First-principles data

With HSE06+D3, we obtain for AgNO3 (R3c, No. 161) a HSE06 maximum zone-center phonon frequency without the non-analytical term correction of 1424 cm⁻¹, a strongest IR line intensity normalized to the sum of all IR intensities, calculated with HSE06 of 88 %, an IR intensity of the strongest mode (HSE06) of 2524 km/mol per formula unit, a volume-normalised total infrared band strength at the HSE06 level of 44.30 km/mol per Å³ and a wavenumber of the most intense infrared band calculated with HSE06 of 1397 cm⁻¹.

With HSE06, we obtain for magnesium zirconium sulfide (Mg6ZrS8) (P-3m1, No. 164) a HSE06 maximum zone-center phonon frequency without the non-analytical term correction of 406 cm⁻¹, an IR intensity of the strongest mode (HSE06) of 3169 km/mol per formula unit, a volume-normalised total infrared band strength at the HSE06 level of 35.07 km/mol per Å³, a strongest IR line intensity normalized to the sum of all IR intensities, calculated with HSE06 of 32 % and a wavenumber of the most intense infrared band calculated with HSE06 of 266 cm⁻¹.

Calculations on potassium zirconium oxide (K2ZrO3) (P6_3/mcm, No. 193) with HSE06+D3 yield a HSE06 maximum zone-center phonon frequency without the non-analytical term correction of 627 cm⁻¹, a strongest IR line intensity normalized to the sum of all IR intensities, calculated with HSE06 of 72 %, an IR intensity of the strongest mode (HSE06) of 3048 km/mol per formula unit, a volume-normalised total infrared band strength at the HSE06 level of 48.24 km/mol per Å³ and a wavenumber of the most intense infrared band calculated with HSE06 of 313 cm⁻¹.